Calculated properties

the gas-phase ligand exchange Cu(Me-amd) + AlH3 → CuH + AlH2(Me-amd) (Me-amd: N,N'-dimethylacetamidinate) was studied in ωB97X-D3(BJ), where its Cu-H bond length in the first product (bond formed by the reaction) equals 1.49 angstrom, its Mayer bond order of the new Cu-H bond in the first product equals 1.02, its q_Hirshfeld(Cu) in product 1 equals 0.20 e, its new Al–N bond length in the second product equals 1.93 angstrom, its MBO(Al–N) for the new bond in the second product equals 1.31 and its Hirshfeld charge at the Al center of the second product equals 0.39 e. the gas-phase ligand exchange Cu(acac)2 + BH3 → CuH(acac) + BH2OC(CH3)(CHC(CH3)(O)) (acac: acetylacetonate) was studied in ωB97X-D3(BJ), where its Cu-H bond length in the first product (bond formed by the reaction) equals 1.50 angstrom, its Mayer bond order of the new Cu-H bond in the first product equals 0.94, its q_Hirshfeld(Cu) in product 1 equals 0.52 e, its new B–O bond length in the second product equals 1.53 angstrom, its MBO(B–O) for the new bond in the second product equals 1.58 and its Hirshfeld charge at the B center of the second product equals 0.06 e. the gas-phase ligand-exchange reaction CuI + AlH3 → CuH + AlH2I was studied in ωB97X-D3(BJ), where its Cu-H bond length in the first product (bond formed by the reaction) equals 1.49 angstrom, its Mayer bond order of the new Cu-H bond in the first product equals 1.02, its q_Hirshfeld(Cu) in product 1 equals 0.20 e, its new Al–I bond length in the second product equals 2.45 angstrom, its MBO(Al–I) for the new bond in the second product equals 1.20 and its Hirshfeld charge at the Al center of the second product equals 0.46 e. Within ωB97X-D3(BJ), the gas-phase ligand exchange Cu(hfac)(vtms) + AlH3 → CuH(vtms) + AlH2(hfac) (hfac: hexafluoroacetylacetonate, vtms: vinyltrimethylsilane, SiC5H12) is found to have a Cu-H bond length in the first product (bond formed by the reaction) of 1.53 angstrom, a Mayer bond order of the new Cu-H bond in the first product of 0.97, a q_Hirshfeld(Cu) in product 1 of 0.21 e, a new Al–O bond length in the second product of 1.87 angstrom, a MBO(Al–O) for the new bond in the second product of 1.28 and a Hirshfeld charge at the Al center of the second product of 0.45 e.